porous organosilicate glass (SiCOH) with a CH3:Si ratio of 2:3 (Si27C18O45H54 model), reaction Si-CH3 + HCl → Si-Cl + CH4 of one molecule with one Si-CH3 bond, at one 1.84 Å bond picked for a low transition state, with the attacked Si bonded to O at 1.61, O at 1.63, O at 1.63 and C at 1.84 Å, and the leaving C to 3 H and 1 Si at angles of 111°, 111° and 112° to the bond, at the transition state by r2SCAN+rVV10 (remark: the glass is a bond-switching model) -> partial-Hessian imaginary frequency (remaining host atoms fixed) 273 cm^-1, d(Si–C) between the attacked and leaving atoms 2.22 angstrom, Si···Cl separation of the attacked centre and the guest molecule's Cl 2.75 angstrom, interatomic distance between the reacting molecule's Cl and the migrating H 1.88 angstrom, separation between the departing carbon and the hydrogen being transferred 1.21 angstrom
amorphous InGaZnO4, O atom (bonded to 1 In and 2 Zn; 2.97 Å from the defect) at an O vacancy holding one H (charge -1; as H on metal; the missing O was bonded to 1 In, 1 Ga and 1 Zn; nearest metals In at 1.6 Å, Ga at 1.7 Å, Zn at 2.5 Å, Zn at 2.7 Å and Ga at 3.7 Å) by HSE06 on r2SCAN geometries (remark: such values missed their lab check; a learned potential made the glass; metals trap two of the electrons, and in HSE06 such forms are almost never as stable as charge +1; the sign means little, as η is near 1) -> ¹⁷O quadrupolar coupling constant C_Q 4.87 MHz
W(110) with adsorbed AlH3Br by rev-vdW-DF2 (remark: this method missed its lab check) -> E_f [reference phases: Al(s), HBr(g), H2(g)] -4.08 eV
amorphous In-Ga mixed oxide with a molar In-to-Ga ratio of 3:1, O atom (neighbours In at 2.08 Å (which has 5 O), In at 2.08 Å (5 O), In at 2.13 Å (6 O)), defect-free quenched configuration #2, spectral broadening 1 eV, measured ZnO peak used as the energy calibration standard by LAK with a full core hole on r2SCAN geometries (remark: such values missed their lab check; a learned potential made the glass) -> O K-edge absorption onset at a cross section of 0.25 Mb 531.25 eV, O K-edge XAS centroid (528–548 eV) 538.39 eV, position of the 1st of 3 absorption peaks at the O K edge 532.8 eV, energy of the 2nd of 3 maxima in the oxygen K-edge X-ray absorption spectrum 539.6 eV, O K-edge photoabsorption peak location (no. 3 of 3) 543.7 eV
gas-phase protolysis Ru(dmpd)2 + HCl → Ru(dmpd)Cl + Hdmpd, Hdmpd: 2,4-dimethyl-1,3-pentadiene, dmpd: 2,4-dimethylpentadienyl by ωB97M-V//ωB97X-D3(BJ) (remark: this method missed its lab check on activation energies) -> enthalpy change at 298 K from the separated reactants to the singlet activated complex of step 1 of 2 32.3 kJ/mol
wurtzite CdS [P63mc], Sb on Cd's site by DD-RSH-CAM (remark: a charge may not be stable) -> trap level Et − Ev (+2/+3) 0.71 eV, trap depth Ec − Et (+2/+3) 2.10 eV, trap level Et − Ev (+1/+2) 0.88 eV, trap depth Ec − Et (+1/+2) 1.93 eV
[Ni(NH3)2(H2O)4]2+ in water, octahedral coordination, spin triplet by B3LYP-D4/C-PCM with 12 explicit outer waters -> average Ni–N(NH₃) bond distance 2.086 angstrom, mean nickel–oxygen distance for inner-sphere water ligands 2.143 angstrom, number of hydrogen bonds donated to outer-sphere water molecules 10, count of accepted hydrogen bonds from outer-sphere water 3
atomic F adlayer on Al-terminated Al3Ta(110), periodic surface cell of 1.4 square nanometres by rev-vdW-DF2 (remark: not checked against measurements; the surface itself rearranges; may be far too high, as forms that rebuild the surface were set aside) -> mean reaction energy per adsorbate for forming the adlayer from F2(g), at 15.1 nm⁻² -4.34 eV, mean reaction energy per adsorbate for forming the adlayer from F2(g), at 18.6 nm⁻² -4.25 eV, mean reaction energy per adsorbate for forming the adlayer from F2(g), at 20.1 nm⁻² -4.22 eV
fluorine-terminated germanium (111) with one Ge-F bond per top-layer atom, etch step (*Ge)3GeF + HF(g) → (*Ge)2GeF2 + *GeH (HF breaking the Ge-Ge back bond), lateral cell size: 1.25 nm² by r2SCAN+rVV10 (remark: a structure isn't fully relaxed; its k-points omit Γ, so the gap may be too wide) -> HOMO level of the slab before the etch step (E_vac = 0) -7.42 eV, vacuum-aligned LUMO level of the starting slab -6.05 eV
β-Si3N4(0001) with 6.0 NH2 and 6.0 NH per nm², band of the N-H stretch of hydrogen-bonded NH bonded to two Si (the lower in wavenumber of 2 such; one mode per cell) at the reacting site after the step N-H* + SiMe3Cl → N-SiMe2Cl* + CH4, 1.5 nm² cell by HSE06-D3(BJ) (remark: the product may have lower forms) -> average length of the stretching bonds 1.029 angstrom
w-AlN:In with In at 8.33% of cation sites, (0001) thin film under -3% biaxial strain, one quasirandom Al44In4N48 supercell by DFT (LDA) (remark: not checked against measurements) -> lattice constant a 3.028 angstrom, c-axis lattice parameter 5.096 angstrom
Ga adatom on free-standing 1L 1H-WS2 with one V_W point defect by r2SCAN+rVV10 (remark: this method missed its lab check) -> E_ads at the most favorable site, referenced to the isolated atom, positive for binding 5.23 eV, lowest-energy-site energy with respect to bulk gallium -2.20 eV, relative energy of the deepest site (zero: adatom on pristine sheet) -4.27 eV
gaseous Cu(acnac)2, acnac: 4-methylamino-3-penten-2-onato by ωB97M-V//PBE0-D3(BJ) -> electronic ground-state spin multiplicity 2
gas-phase dissociative electron attachment e⁻ + Ru(EtCp)2 → Ru(EtCp) + EtCp⁻ by r2SCAN-D4//ωB97X-D3(BJ) (remark: not checked against measurements) -> thermodynamic energy threshold E_thr at 0 K 4.24 eV
polar o-phase (Pca21) Hf0.5Zr0.5O2 (001) film with 4 layers of metal ions and vacuum on both sides, P ∥ c, alternating Hf/Zr planes, 2 H2O(ads) per face and 1 H⁺ moved (P+ face → P− face) per 26 Å² by r2SCAN+rVV10 (remark: not checked against measurements; sensitive to the arrangement of H) -> vacuum-level shift on going from the negatively to the positively polarised face 0.41 eV
formation of cyclo[CCCH2CH2CCCH2CH]* and H* from cyclo[CCCH2CH2CCHCH2CH]* on the Ir(111) facet by harmonic transition-state theory on rev-vdW-DF2 (remark: this method missed its lab check on barriers) -> log10(k1/s⁻¹), forward step, T = 200 °C 6.9, log10(k1/s⁻¹), forward step, T = 300 °C 8.0, log10(k1/s⁻¹), forward step, T = 400 °C 8.8, log10(k_rev/s⁻¹) at 300 °C, per site at unit coverages 6.2
third intermediate in the aqueous cleavage of the Ge-O bond of GeF3-OSiH3 (a cluster model of SiGe's oxide) by water, 3 further explicit waters, in pure water, associative path; at this point: adduct by ωB97M-V/SMD//B3LYP-D4 -> Wiberg index of the scissile Ge–O bond to the leaving group 0.36, IAO charge on the central Ge atom 1.82 e, IAO partial charge of the leaving oxygen atom -0.82 e
H2 adsorbed on the Si-terminated (112) surface of tetragonal MoSi2 by optB88-vdW//rev-vdW-DF2 (remark: the same calculation in rev-vdW-DF2 missed its lab check on binding energies) -> harmonic free energy of adsorption at 10 Pa and 200 °C 0.62 eV, harmonic free energy of adsorption at 10 Pa and 300 °C 0.75 eV, harmonic free energy of adsorption at 10 Pa and 400 °C 0.88 eV
gas-phase reaction Si(OCH3)3(CH2CH2CH3) + cyclo[CH2SiH2CH2SiH2] → Si(OCH3)2(CH2CH2CH3)(CH2SiH2CH2SiH2OCH3), second reactant: a molecular model of a carbosilane ring of two Si; surface modeled: a low-k organosilicate by r2SCAN-D4//ωB97X-D3(BJ) (remark: not checked against measurements) -> molar reaction enthalpy ΔrH at T = 298 K -84.9 kJ/mol
scandium–iodine neutral-atom pair in isolation, lowest electronic state found, head-on collision, vs. center-of-mass energy by scalar-relativistic ωB97M-V (remark: not checked against measurements) -> closest-approach distance at 1000 eV 0.611 angstrom, closest-approach distance at 3000 eV 0.4224 angstrom
3C-carborundum, Cd_Si, q = +1, 2S = 3, no scattering by free electrons or holes by r2SCAN + T-matrix and Boltzmann transport (remark: this method missed its lab check on dopants that give free carriers; the defect's scattering is probably a little low; leaves out scattering by the defect's spin or reorientation; may not be converged in the phonon mesh; rough, as it's largely extrapolated to long waves) -> κL at room temperature with 1 × 10²¹ defects/cm³ 62.2 W m⁻¹ K⁻¹
reaction Rh(acac)* → Rh(CH3C(O)CHC(CH2)O)* + H* on Rh(111), acac: acetylacetonate by optB88-vdW//rev-vdW-DF2 (remark: the same calculation in rev-vdW-DF2 missed its lab check) -> energy barrier for the surface reaction from the adsorbed initial state 0.46 eV
w-Al0.75Sc0.25N:La with La at 16.7% of cation sites, (0001) epitaxial film, +2% biaxial strain, alloy modeled by one Al28Sc12La8N48 SQS, polarization reversal of 48 formula units along the lowest path found without constraints by HSE06 on r2SCAN+rVV10 geometries -> calculated band gap (at the transition state) 3.29 eV
gas-phase oxidative addition Ru(acac)2(CO) + HCl → RuH(acac)2Cl(CO), acac: acetylacetonate by ωB97M-V//ωB97X-D3(BJ) (remark: this method missed its lab check on transition metals' reaction enthalpies; a species has a lower, rearranged form) -> molar reaction enthalpy ΔrH at T = 298 K 35.0 kJ/mol, ΔG of reaction at 100 °C and 1 bar 89.2 kJ/mol, ΔG of reaction at 200 °C and 1 bar 103.9 kJ/mol, ΔG of reaction at 300 °C and 1 bar 118.6 kJ/mol, ΔG of reaction at 400 °C and 1 bar 133.1 kJ/mol